compound, space group, system, method, remark, result
CH3N(CH2)CH2CH2N(CH3)CH3* → CH3N(CH3)CH2CH2NCH3* + CH2* on Si-terminated CoSi2(111), -, -, rev-vdW-DF2, not checked against measurements, reaction energy (each species adsorbed separately) -0.54 eV
rock salt Al0.67Sc0.33N with Ca on 2.08% of the cation sites and O on 2.08% of the anion sites, -, "stress-free, one quasi-random Al31Sc16CaN47O cell", r2SCAN+rVV10, -, volume per cation site 18.95 Å³
hydroxylated m-HfO2(-111) with terminal and bridging OH coverages of 2.3 and 2.3 nm⁻², -, "O atom (bonded to H and C, and to Hf of the surface; donating an H bond to O) of intact adsorbed acetylacetone (enol), surface coverage 0.76 nm⁻²", PBEsol ΔSCF on r2SCAN+rVV10 geometries, "its lab check passed, but had no case like this; at best metastable, as a reacted form is lower; a bond of the surface opens", "core-level O 1s binding energy (from the vacuum level of the adsorbate-free surface, calibrated to one measured line) 537.43 eV; core-level O 1s binding-energy shift (relative to the substrate's own line) 2.09 eV"
surface reaction Al(CH3)2(ads) + MoOCl4(ads) → Al(CH3)2Cl(ads) + MoOCl3(ads) on Mo(110), -, -, RPBE//rev-vdW-DF2, "the path may rise further; only an estimate, as no saddle converged; further bonds break past the saddle", activation barrier from the separately adsorbed reactants 0.66 eV
"Ru(0001), with a quarter layer of O in hcp hollows (2×2)", -, "C atom (bonded to 2 H and 2 C; one of 2 alike) of intact adsorbed BuOH, coverage 0.99 per nm²", r2SCAN ΔSCF on r2SCAN+rVV10 geometries, not checked against measurements, "initial-state part of the C 1s shift (relative to C bonded to 2 H and 2 C in gaseous BuOH, 1.52 and 1.52 Å from its heavy neighbours, after adding the adsorbate-free surface's work function) 0.92 eV"
BN, F-43m, "vacancy of B next to a vacancy of N, charge +1, spin 1/2, about Cs symmetry, nucleus: B with 4 N at 1.52 to 1.58 Å, 1.52 Å from the atom with the most spin, mean of 2 alike", r2SCAN on HSE06 geometries, in a test radical the isotropic part was over 25% off the all-electron value, isotropic ¹¹B hyperfine coupling a -20.3 MHz; axial ¹¹B hyperfine coupling b (A∥ = a + 2b) 2.76 MHz
reaction cyclo[CH(SiI3)CHCHCHCH]* → cyclo[CH(SiI2)CHCHCHCH]* + I* on Si-terminated TiSi(210) (axes b < c < a), -, -, harmonic transition-state theory on rev-vdW-DF2, this method missed its lab check on barriers; the saddle is mainly another motion than the bond's breaking, "log10 of the forward rate constant in s⁻¹ (200 °C) 10.7; log10 of the forward rate constant in s⁻¹ (300 °C) 10.8; log10 of the forward rate constant in s⁻¹ (400 °C) 10.9; log10 of the backward rate constant in s⁻¹ (300 °C, per site at unit coverages) -0.3; log10 of the reaction probability per collision from the gas (300 °C) 0.0"
Ru2B3, #194, -, rev-vdW-DF2, not checked against measurements, harmonic enthalpy of formation at 298 K -0.334 eV/atom
an O vacancy near the interface of amorphous HfO2 on monolayer WSe2, -, "5.0 Å into the amorphous HfO2 from interface 2, at a site bonded to 3 Hf", r2SCAN+rVV10, one site in one model; one charge is only metastable; the defect moves or rebonds away from this site; a lower structure may be missing; the same calculation in HSE06 missed its lab check, transition level above valence band of monolayer WSe2 (+2/+1) 1.86 eV; transition level above valence band of monolayer WSe2 (+2/0) 1.67 eV
Al(CH3)2Cl2(ads) → Al(CH3)2Cl(ads) + Cl(ads) on RhAl(110) with mixed Al/Rh termination, -, -, optB88-vdW//rev-vdW-DF2, the same calculation in rev-vdW-DF2 missed its lab check; no saddle was found on the path, energy of the proposed path's top above the adsorbed reactant 0.30 eV
gas-phase ligand-exchange reaction TiI4 + SiH2Cl2 → TiClI3 + SiH2ClI, -, -, transition-state theory with Eckart tunneling on r2SCAN-D4//ωB97X-D3(BJ), not checked against measurements, "log10 of the rate constant in cm³ molecule⁻¹ s⁻¹ (100 °C, high-pressure limit) -29.6; log10 of the rate constant in cm³ molecule⁻¹ s⁻¹ (200 °C, high-pressure limit) -26.4; log10 of the rate constant in cm³ molecule⁻¹ s⁻¹ (300 °C, high-pressure limit) -24.3; log10 of the rate constant in cm³ molecule⁻¹ s⁻¹ (400 °C, high-pressure limit) -22.8"
"GaN, layered hexagonal, buckling suppressed by constraint, Sc dopant on 50% of cation sites", -, "epitaxially strained to the (0001) plane of the wurtzite phase at -1% biaxial strain, single Ga24Sc24N48 SQS", r2SCAN+rVV10, not checked against measurements, lattice constant a 3.349 Å; lattice constant c 4.758 Å